Simulation summary

At the r²SCAN+rVV10 level, molybdenum replacing iron (MoFe) in Zr$_{2}$Nb$_{3}$Fe (R$\bar{3}$m) (1 out of 4) shows an electronic DOS in a window of about ±0.4 eV centered on the Fermi energy of 0.933 states/eV per atom.
At the GGA-PBEsol level, InGeGaTe$_{3}$ (P3m1) shows an electronic DOS in a window of about ±0.4 eV centered on the Fermi energy of 0.385 states/eV per atom.